PdSnS in P2_13, No. 198 was studied in HSE06 hybrid DFT, where its theoretical energy band gap equals 0.35 eV.
CaY2Te3 in P-3m1, No. 164 was studied in r2SCAN+rVV10, where its smallest eigenvalue of the plasma frequency tensor equals 1.37 eV, its flat-surface solar absorptance equals 55 %, its localized surface plasmon resonance quality factor −ε_1/ε_2 at 633 nm equals 0.31, its power reflection coefficient at 633 nm equals 26 %, its luminous transmittance in daylight (200 nm film) equals 6 % and its absolute reflectance anisotropy between polarizations at 633 nm equals 41 points.
Within r2SCAN, from the optical spectrum, Cs2AuSn2 in Cmcm, No. 63 is found to have a plasma frequency of the conduction electrons of 2.72 eV.
Within derived from perturbation theory for the dielectric response (r2SCAN), TlTaOI4 in C2/m is found to have a greatest of the three principal refractive indices of 2.90 and a maximum principal value of the tantalum Born effective charge tensor of 9.85 e.
Li2PtGe in F-43m was studied in DFT (PBEsol), where its ρ(300 K) equals 11.7 μΩ·cm.
RbCu2RhBr6 in P-31m was studied in r2SCAN+rVV10, where its net magnetization equals 0.00 μB per atom.
Within r2SCAN+rVV10, aurous sulfate (Au2SO4) in I4_1/a, No. 88 is found to have a cell volume per atom of 14.4 Å3/atom.
zinc-blende ZnPo was studied in HSE06 hybrid DFT, where its theoretical energy band gap equals 0.54 eV.
Li3BiTe3 in R-3, No. 148 was studied in HSE06 hybrid DFT, where its theoretical E_g (direct) equals 2.45 eV.
Within r2SCAN meta-GGA, LiZnGa in Pnma, No. 62 is found to have a net magnetization of 0.00 μB per atom.
YBr4O(ClO2) in Pc, No. 7 was studied in derived from perturbation theory for the dielectric response (r2SCAN), where its in-plane birefringence equals 0.829.
ThIn2 in P6/mmm, No. 191 was studied in r2SCAN meta-GGA, where its net magnetization equals 0.00 μB per atom.